Task: estimate the hybrid DFT (HSE06) result for La<sub>3</sub>Zn<sub>8</sub>GaIn<sub>3</sub> (P1) (large pair separation).
Answer: density of states within about 0.4 eV of the Fermi energy 0.334 states/eV per atom

Task: estimate the DFT (r2SCAN) result for a Ti<sub>Hf</sub> center (12-fold site) in Hf<sub>6</sub>GeAs<sub>2</sub> (P31m) (substituted fraction x = 1/18).
Answer: density of states within about 0.4 eV of the Fermi energy 0.420 states/eV per atom

Q: What does DFT (r2SCAN) give for a Ga<sub>Si</sub> center (site 2 of 4) in HfTi<sub>4</sub>Mo<sub>3</sub>Si<sub>8</sub> (Pmm2) (substituted fraction x = 1/16)?
A: The density of states within about 0.4 eV of the Fermi energy is 0.533 states/eV per atom.

Task: estimate the DFT (PBEsol) result for an O<sub>N</sub> center in Zr<sub>3</sub>GeN (Cmcm) (substituted fraction x = 1/6).
Answer: density of states within about 0.4 eV of the Fermi energy 0.456 states/eV per atom

Task: estimate the DFT (r2SCAN) result for a neutral Mo vacancy (site 3 of 3) in Mo3VSe8 (Pmm2) (24-atom cell).
Answer: density of states within about 0.4 eV of the Fermi energy 0.621 states/eV per atom

Q: What does DFT (LDA) give for an Al<sub>Au</sub> center in TiAu<sub>4</sub> (I4/m) (with 25% aluminum) (remark: doubtful: the average over energy may be far from the value at the Fermi level itself, and can even change the other way)?
A: The density of states within about 0.4 eV of the Fermi energy is 0.645 states/eV per atom.

Task: estimate the SOGGA result for an As<sub>Ge</sub> center in Y<sub>4</sub>SiGeS<sub>2</sub> (I-4m2) (substituted fraction x = 1/4).
Answer: density of states within about 0.4 eV of the Fermi energy 0.212 states/eV per atom

Q: What does hybrid DFT (HSE06) give for a B<sub>i</sub><sup>×</sup> center in Y<sub>6</sub>Ge<sub>2</sub>As<sub>3</sub>Se (P-1) (cell size N<sub>atoms</sub> = 36)?
A: The density of states within about 0.4 eV of the Fermi energy is 0.178 states/eV per atom.

Q: What does DFT (LDA) give for a Ge<sub>Si</sub> center (site 3 of 3) in 5H-CaAlSi (substituted fraction x = 1/20)?
A: The density of states within about 0.4 eV of the Fermi energy is 0.347 states/eV per atom.

Task: estimate the HISS result for a neutral Ge vacancy in BaRh3Ge2 (Imma) (36-atom cell).
Answer: density of states within about 0.4 eV of the Fermi energy 0.321 states/eV per atom

Q: What does HSE12s give for CsAgCl<sub>3</sub> (I4/mmm) (remark: doubtful)?
A: The density of states within about 0.4 eV of the Fermi energy is 0.190 states/eV per atom.

Q: What does DFT (r2SCAN) give for Cl substituting for Te (site 3 of 6) in a sheet of SnSb3Te6 (1 in 12)?
A: The density of states within about 0.4 eV of the Fermi energy is 0.311 states/eV per atom.